DFT results

At the HSE06 hybrid DFT level, Mo6FeSe8 (P1, No. 1) shows a calculated Eg^dir of 0.50 eV.

At the HSE06 hybrid DFT level, Ga2MnBr4Cl4 (C2/m, No. 12) shows a calculated Eg^dir of 4.22 eV.